Si(100)-(2×1), with one F on each dimer atom, one impact of a neutral 50 eV Ar atom, incident along the normal, on a line that passes 1.31 Å from Si 2.5 Å below the top and 0.63 Å from Si 3.9 Å below the top, slab at 0 K by PBEsol on r2SCAN geometries (remark: not checked against measurements; one trajectory, not a mean) => lasting energy change (of the relaxed slab holding the Ar and whatever left it, at rest, over the untouched slab and the free projectile) 5.05 eV
chlorine-terminated Si0.5Ge0.5 (100) in the 2×1 reconstruction with singly capped dimer atoms, one impact of a neutral 25 eV Ar atom, incident along the normal, on a line that passes 0.53 Å from Cl 2.0 Å above the top and 1.22 Å from Ge at the top, slab at 0 K by RPBE on r2SCAN geometries (remark: not checked against measurements; one trajectory, not a mean) => residual energy change ΔE (relaxed slab and departed species at rest minus unperturbed slab and free projectile) 4.30 eV
bare m-HfO2(-111) surface, one impact of a neutral 5 eV O atom, incident along the normal, on a line that passes 0.80 Å from O 1.2 Å below the top and 1.59 Å from Hf 1.2 Å below the top, slab at 0 K by r²SCAN (remark: not checked against measurements; one trajectory, not a mean) => lasting energy change (of the relaxed slab holding the O and whatever left it, at rest, over the untouched slab and the free projectile) -2.35 eV